DFT results

We ran r²SCAN+rVV10 on Ti2SiO6 (Pnma, orthorhombic) and found that its mean atomic volume is 10.8 Å3/atom.
When Re2Ru3Os3Ir4 (Amm2, orthorhombic) is calculated with r²SCAN, the modulus of rigidity is 233 GPa and the Young's modulus E is 584 GPa.
When K2MoBr6 (P4/mnc, tetragonal) is calculated with r²SCAN+U+rVV10, the magnetization M is 0.00 μ_B/atom.
When Cu3FeSc2Rh2O9 (P-6m2, hexagonal) is calculated with r²SCAN+U, the K_0 is 177 GPa.
When the (102) surface of Co3Ga (P4/mmm) is calculated with r²SCAN, the specific surface energy is 1.90 J/m2.
When W2Si5 (I4/mmm, tetragonal) (spin-unpolarized) is calculated with r²SCAN, the formation enthalpy is -0.09 eV per atom.
When LaCoInO5 (Pbam, orthorhombic) is calculated with r²SCAN+U, the formation enthalpy is -2.16 eV per atom.
We ran r²SCAN on MnAlSi2 (Cmcm, orthorhombic) and found that its mean atomic volume is 15.7 Å3/atom.